Calculated properties

formula & case & theory & remark & result \\
\hline
Mo((CH3)3CN)2Cl2 adsorbed on Mo(110) precovered with 24.0 B per nm² & 1.75 nm² cell & rev-vdW-DF2 & this method missed its lab check on clean surfaces; an adsorbed state may be short-lived; it may split as it lands; the search may have missed a lower arrangement of the layer; the clean surface was searched harder than the layer & adsorption energy difference from the bare surface (positive if weaker) 2.01 eV \\
amorphous In-Ga oxide (In:Ga = 1:2) & Ga atom (bonded to 4 O; 3.96 Å from the defect) at interstitial H (charge +1; as a hydroxyl; nearest metals Ga at 2.4 Å, In at 2.6 Å, In at 2.7 Å, In at 3.0 Å and Ga at 3.1 Å) & HSE06 on r2SCAN geometries & such values missed their lab check; a learned potential made the glass & gallium-71 quadrupolar coupling C_Q 11.1 MHz \\
As on Ga's site with added H near the interface of Al2O3 on cation-terminated In0.5Ga0.5As(001) & within In$_{0.5}$Ga$_{0.5}$As at 9.3 Å from interface 2, formed by Al$_2$O$_3$ and the lower In$_{0.5}$Ga$_{0.5}$As(001) surface ending in a cation plane & HISS & one site in one model; not checked against measurements & detachment energy of hydrogen as a free atom, with the charge state staying at 0 1.89 eV \\
interstitial fluorine near the interface between amorphous HfO$_2$ and the underlying amorphous InGa$_3$Zn$_2$O$_8$ & d = 5.4 Å from interface 1 into a-InGa$_3$Zn$_2$O$_8$, bonding: 1 Ga (q = +1), 2 Zn (q = -1) & r²SCAN & one site in one model; a metastable level in HSE06; the glass itself may hold the carrier; the same calculation in HSE06 missed its lab check & (0/-1) charge transition level above the VBM of amorphous InGa$_3$Zn$_2$O$_8$ 0.01 eV \\